| Formula | Symmetry | Case | Theory | Remark | Result |
|---|---|---|---|---|---|
| indium monoarsenide | - | (110)-cut slab, about 13 Å thick | SCAN | - | valence band maximum below the vacuum level 5.05 eV |
| Nb2C | P-3m1 | (11-20) surface, 6.3 Å film | GGA-PBE | - | mean nearest-neighbor separation 2.111 Å; film thickness (nucleus to nucleus) 4.575 Å; shortest nearest-neighbor distance 2.072 Å |
| ZrNi2 | Fd-3m | Fe substituting for Ni, 25% Fe | GGA-PBE | - | density of electronic states g(E) within roughly 0.4 eV on either side of the Fermi level 1.124 states/eV per atom; spin polarisation near the Fermi level -22.30 %; total magnetic moment per cell 0.901 μB; highest spin magnetic moment among all atomic sites 1.089 μB |
| SnGe2SeTe2 | P3m1 | (11-20) facet, 8.4 Å film | GGA-PBEsol | - | surface energy σ 0.34 J/m2 |
| MoSeTe | Cm | 2D form, 1 layer | vdW-DF-C09 | - | calculated VBM–CBM gap 1.32 eV |
| Ge5SiN8 | I-4 | substitutional Sb on the Ge site (site 1 of 2), 1 in 10 | WC | doubtful: the moment doesn't fit the electron count, so bands are partly filled on this k-mesh | total magnetic moment per cell 0.521 μB; highest spin magnetic moment among all atomic sites 0.088 μB |
| alpha-titanous chloride | - | 2D form, 1 layer | r2SCAN+D3(BJ) | - | mean nearest-neighbor separation 2.419 Å; thickness d from the bottommost to the topmost atom 2.780 Å; a-axis lattice constant 6.108 Å |
| monoclinic KO3Cl | P21/m | (010) surface, 11.2 Å film | r2SCAN+rVV10 | - | CBM depth below vacuum 1.29 eV |